Computed values

HSE06 gives a complex of an Al atom occupying a Si lattice site and a C atom occupying a Si lattice site in beta-silicon nitride (total spin moment of 1 μB in the 0 charge state and 0 μB in the -1 charge state, with a metastable structure in the -1 charge state) (remark: such energies were too low in their lab check) a vertical emission energy for recombination of a conduction band electron with the defect in charge state 0 of 3.13 eV, a vertical electron photoionization energy of the defect in charge state -1 of 4.96 eV, an E_em^vert (h⁺ capture, initial q = -1) of 0.81 eV and a vertical absorption energy for exciting a valence band electron to the defect at charge 0 of 2.64 eV.
r2SCAN+rVV10 predicts that the reaction N2H4 → NHNH2* + H* (dissociative adsorption) on InP(110) clean surface (1.47 nm² supercell) has a Bader partial charge of the reacting indium atom at the transition state of 1.06 e, a Bader partial charge of the reacting phosphorus atom at the transition state of -0.74 e, a Bader partial charge of the reacting nitrogen atom at the transition state of -0.78 e and a Bader partial charge of the reacting hydrogen atom at the transition state of 0.07 e.
RPBE//rev-vdW-DF2 gives the step SiH2Cl2* → SiH2Cl* + Cl* on O-precovered CsCl-type RuSi(110) (Ru/Si termination, 12.3 O nm⁻²) (supercell area of 0.97 nm²) (remark: the layer has a lower arrangement that the search missed; the surface itself rearranges; the layer rearranges into a higher form than its reference, and a lower one may exist; the search may have missed a lower arrangement of the layer; may include a further rebuilding of the surface; only an estimate, as no saddle converged; it binds differently on the clean surface) a transition-state energy relative to that on the clean surface, both referenced to the gas phase of 2.79 eV.
a mean-field microkinetic model on r2SCAN+rVV10//rev-vdW-DF2 (worse than guessing on published processes) gives thermal ALD of CuAl2 on Al/Cu-terminated θ-CuAl2(101) from Cu(hfac)(vtms), then Al(C2H5)3 (doses: 10 Pa for 2 s then 100 Pa for 10 s, with 5 s purges, hfac: hexafluoroacetylacetonate, vtms: vinyltrimethylsilane, SiC5H12) (remark: this model missed its lab check; the precursor already loosens a ligand as it lands; the model has no sink for the precursor's carbon, so any that stays limits growth; saturation is unsure, as dense layers rebuild the surface; no growth of CuAl2, with solid C favoured; that may be false, as this functional puts deposition too far uphill) a net number of Al atoms deposited per unit area per cycle at 200 °C of 0.00 atoms/nm², a net number of Cu atoms deposited per unit area per cycle at 200 °C of 0.00 atoms/nm², a net number of Al atoms deposited per unit area per cycle at 300 °C of 0.00 atoms/nm², a net number of Cu atoms deposited per unit area per cycle at 300 °C of 0.00 atoms/nm², a net number of Al atoms deposited per unit area per cycle at 400 °C of 0.00 atoms/nm² and a net number of Cu atoms deposited per unit area per cycle at 400 °C of 0.00 atoms/nm².
r2SCAN+rVV10 on r2SCAN geometries gives the recoil ejection of SiF from the surface of Si(110), with one H on each top Si atom, then modified (H replaced by F: 2.4 per nm²) (kick along the outward normal to the group SiF as a whole, which has 3 Si-Si bonds to the surface and whose Si lies 1.31 Å below the highest atom, 1.25 nm² cell at 0 K) (remark: the same calculation in r2SCAN missed its lab check on differences between elements' cohesive energies) an energy to remove a neutral SiF fragment to infinity without any relaxation of 6.79 eV.
optB88-vdW//rev-vdW-DF2 gives the reaction MoH2Cp2(g) + 2 SiH4(g) → MoSi2(s) + 10/3 C2H2(g) + 10/3 CH4(g) (remark: this method missed its lab check, putting depositions too far uphill) a reaction energy (electronic) of 1.61 eV, a Gibbs reaction energy at 200 °C, all gases at 1 bar each of -0.84 eV, a Gibbs reaction energy at 300 °C, all gases at 1 bar each of -1.41 eV and a Gibbs reaction energy at 400 °C, all gases at 1 bar each of -1.99 eV.
LDA predicts that rutile TiO2 with 1 Nd for Ti and 1 interstitial H in 16 formula units (lowest arrangement found, stress-free, space group P1, the ideal rutile cell's axes a ≤ b) (remark: the same calculation in r2SCAN+rVV10 missed its lab check; the rutile cell is partly reconstructed; the rutile cell can't hold a distortion that may lower it; the cell is polar, so this may be a frozen ferroelectric's response; undoped rutile TiO2 comes out much too soft) has a wavenumber of the soft transverse optical phonon polarised along a of 158 cm^-1, a b-axis soft-mode frequency of 58 cm^-1, a soft-mode frequency along the c axis of 86 cm^-1, a proportion of the ionic dielectric response along a arising from the soft phonon of 0.10, a fraction of the b-axis ionic permittivity due to the soft mode of 0.12 and a fraction of the c-axis ionic permittivity due to the soft mode of 0.20.
DD-PBE0 on HSE06 geometries predicts that a Ni atom occupying an Al lattice site in aluminum nitride (charge +1, spin 1, about C3v symmetry, nucleus: N with 4 Al at 1.88 to 1.90 Å, 4.78 Å from the atom with the most spin, mean of 6 alike) (remark: may be spin-contaminated) has a ¹⁴N Fermi contact hyperfine constant of 0.68 MHz, a nitrogen-14 anisotropic hyperfine parameter (A∥ − a)/2 of 0.36 MHz, a C_Q(¹⁴N) of 0.07 MHz and a Voronoi spin population of the atom of 0.011 electrons.
r2SCAN gives an In atom (with a share of the trapped electrons; neighbours O at 2.11, 2.19 and 2.24 Å; nearest metal Ga at 2.62 Å; 1.77 Å from the defect) at an O vacancy holding one H (charge -1; as H on metal; the missing O was bonded to 2 In and 1 Ga; nearest metals Ga at 1.5 Å, In at 1.8 Å, In at 2.3 Å, Ga at 3.0 Å and Ga at 3.3 Å) in amorphous ternary oxide containing indium and gallium in a mole ratio of 1 to 1 (remark: not checked against measurements; a learned potential made the glass; it may ionize in a larger cell; metals trap two of the electrons, and in HSE06 such forms are almost never as stable as charge +1; without the cell's charged background, about 0.2 eV higher per unit of positive charge; with the core hole its sign may differ) an In 1s binding energy shift in the initial-state approximation, relative to the In mean in the pristine film of 0.20 eV and a defect-induced initial-state shift in the In 1s binding energy of the same atom of 0.34 eV.
r2SCAN+rVV10 gives a gain peak (mostly the antisymmetric C-H stretch of CH3 bonded to N; the lower in wavenumber of 2 such) in the infrared difference spectrum (after less before, reacting groups only, field normal to the surface, 20 cm-1 line width) of the step Hf(NMe2)4 → Hf(NMe2)3* + NMe2* on Ru(0001) with 0.25 ML of O in hcp hollows, (2×2) (1.0 nm² surface cell) (remark: such values missed their lab check in r2SCAN+rVV10; the product may have lower forms) a vibrational frequency in the harmonic approximation of 3046 cm^-1.
r2SCAN gives H_i at the core of the undissociated screw dislocation in cubic gallium(III) arsenide (#216) (Burgers vector 1/2⟨110⟩, line along ⟨110⟩, core structure: glide set, reconstructed with a double period, one defect per 16.0 Å of line) a d_NN(H), bulk, q = +1 of 1.54 Å and a Lowdin charge of H, bulk defect in charge state +1 of -0.03 e.
HSE06 gives a Mg-vacancy complex in diamond (carbon) (ground-state configuration in each charge state) (remark: the spin is unsure) an algebraically smallest eigenvalue of P_ij, the elastic dipole tensor, in the 0 charge state (positive if the crystal expands) of 11.1 eV, a middle principal value of the elastic dipole tensor P_ij at q = 0 (positive = expands the crystal) of 21.3 eV and an elastic dipole tensor, max. principal value (q = 0, > 0 for expansion) of 21.3 eV.
optB86b-vdW on r2SCAN geometries predicts that Mn impurity in orthorhombic zirconium disilicide (#63) (rich limits from the elemental reference phases or the onset of spontaneous vacancy formation, neglecting secondary compound phases) (remark: not checked against measurements) has an activation energy for interstitial diffusion at equilibrium under Zr-rich conditions, referenced to the most stable site of 3.95 eV and an activation energy for interstitial diffusion at equilibrium under Si-rich conditions, referenced to the most stable site of 3.95 eV.
HSE06 gives a complex of a La atom occupying a Hf lattice site and a La atom occupying a Hf lattice site in zircon-type hafnium orthosilicate (charge -1, spin 1/2, about C2h symmetry, nucleus: Si with 4 O at 1.60 to 1.61 Å, 1.61 Å from the atom with the most spin, mean of 2 alike) (remark: the isotropic part lacks core polarization) a ²⁹Si principal hyperfine coupling constant (smallest in magnitude) of 14.0 MHz, a middle principal silicon-29 HFC value by magnitude of 15.1 MHz and a ²⁹Si principal hyperfine coupling constant of largest magnitude of 15.5 MHz.
HISS predicts that a C atom occupying an O lattice site in hexagonal lanthanum(III) oxide (#164) (total spin moment of 1 μB in the +5 charge state and 0 μB in the +4 charge state, with a metastable structure in the +5 charge state) (remark: it has rearranged away from the named sites; one charge is never the lowest (negative U); an unsure charge correction; such values missed their lab check) has a vertical emission energy for recombination of a conduction band electron with the defect in charge state +5 of 3.07 eV.
PBEsol on HSE06 geometries predicts that a complex of a C atom occupying an Al lattice site and a Ca atom occupying an Al lattice site in α-aluminium oxide (#167) (charge -1, spin 1/2, about C1 symmetry, nucleus: O with 1 C at 1.43 Å and 3 Al at 1.91 to 2.11 Å, 1.43 Å from the atom with the most spin) has a Fermi contact hyperfine coupling a_iso of ¹⁷O of -35.1 MHz, a ¹⁷O anisotropic hfi parameter (A∥ − a)/2 of -9.68 MHz, a nuclear quadrupole coupling constant of ¹⁷O of -7.13 MHz and a Voronoi spin population of the atom of 0.054 electrons.
r2SCAN-D4/SMD//B3LYP-D4 predicts that the aqueous cleavage of the Ge-O bond of Ge(OH)3-OGe(OH)3 (a cluster model of GeO2) by HF2⁻ (no further explicit waters, etchant at 1 mol/L, associative path) (remark: this method missed its lab check; with so few waters the separated reactants lie too high, so the etchant seems too reactive) has a ΔG(separated reactants → reactant complex) at 25 °C of -29.2 kJ mol⁻¹, a Gibbs energy of activation Δ‡G for TS1 measured from the isolated reactants (formation of the Ge-F bond, 25 °C) of -12.9 kJ mol⁻¹, a ΔG(INT) vs. separated reactants (adduct, 25 °C) of -24.5 kJ mol⁻¹ and a relative free energy of the product complex (PC) at 25 °C, with the sum of the isolated reactants set to zero of -49.3 kJ mol⁻¹.
r2SCAN ΔSCF on r2SCAN+rVV10 geometries predicts that a Cl atom (bonded to Ti, and to 2 Hf of the surface) of intact adsorbed TiCl4 on amorphous HfO2 with 6.7 F per nm² (coverage 0.84 per nm²) (remark: not checked against measurements; one small patch, and a learned potential made the glass; the surface is metastable, as it has a lower form; a bond of the surface opens) has a Cl 2p3/2 binding energy shift relative to Cl bonded to Ti in gas-phase TiCl4 of -1.37 eV, an initial-state component of the Cl 2p3/2 binding energy shift with respect to Cl bound to Ti in gaseous TiCl4 of -0.15 eV and an electronic relaxation part of the chlorine 2p3/2 XPS shift, referenced to Cl attached to Ti in TiCl4 vapour of -1.22 eV.
B2GP-PLYP-D3(BJ)//ωB97X-D3(BJ) gives the gas-phase dissociative electron attachment e⁻ + SbCl3(OMe2) → SbCl2(OMe2) + Cl⁻ (remark: not checked against measurements) a 0 K thermochemical threshold energy of -0.13 eV.
DD-PBE0 on HSE06 geometries predicts that a complex of an Ag atom occupying a Zn lattice site and a F atom occupying an O lattice site in zinc(II) oxide (charge +1, spin 1/2, about Cs symmetry, nucleus: Zn with 4 O at 1.96 to 1.99 Å, 3.25 Å from the atom with the most spin, mean of 2 alike) (remark: the isotropic part lacks core polarization) has an isotropic hyperfine coupling constant of ⁶⁷Zn of -4.99 MHz and an axial component (A∥ − A_iso)/2 of the ⁶⁷Zn hyperfine tensor of -0.43 MHz.
LAK on r2SCAN geometries gives an O atom (bonded to 2 Ga and 1 Zn; 3.25 Å from the defect) at an O vacancy holding two H (charge 0; as two H on metals; the missing O was bonded to 2 Ga and 1 Zn; nearest metals Ga at 1.8 Å, Ga at 2.1 Å, Zn at 2.1 Å, Ga at 3.5 Å and Zn at 3.7 Å) in amorphous Ga-Zn oxide (Ga:Zn = 1:1) (remark: such values missed their lab check; a learned potential made the glass) a NQCC C_Q for ¹⁷O of 4.68 MHz.
ωB97M-V/C-PCM//B3LYP-D4 gives cleavage of the Ge–O bond in Ge(OH)3-OH by H2O2 in aqueous solution without breaking the O-O bond of H2O2 (3 extra explicit H2O, [etchant] = 1 M, associative pathway) (remark: this method missed its lab check; in ωB97M-V/SMD it lies below a neighboring minimum, so is no barrier from that side) a free energy of TS1 (Ge–O formation with H transfer) relative to the isolated reactants at 25 °C of 45.7 kJ mol⁻¹.
r2SCAN+rVV10 predicts that Ni2/Ir(111) (most stable isomer lying flat on the surface) has a smallest Ni-Ni separation within the cluster of 2.47 Å, a shortest adsorbate–Ir(surface) distance of 2.40 Å, a cluster charge by Bader (QTAIM) partitioning of 0.53 e, a sum of the Hirshfeld spin moments of the cluster atoms of 1.8 μ_B and a cluster/support interaction energy with the isolated cluster kept at its adsorbed geometry (positive for attraction) of 6.51 eV.
HSE06+D3(BJ)//r2SCAN+rVV10 gives a cluster of 4 Pd atoms on a single layer of 1T-SnS2 (lowest-energy structure found, unreacted with the surface) (remark: the same calculation in r2SCAN+rVV10 missed its lab check; rests on an intact structure that is metastable against reacting with the surface; the flat form isn't level) a binding energy per atom relative to isolated adatoms (positive = bound) of -0.34 eV, an energy released per atom on forming the adsorbed cluster from free gas-phase atoms (positive if exothermic) of 2.78 eV and an energy to split into supported clusters of 2 and 2 atoms of 0.13 eV.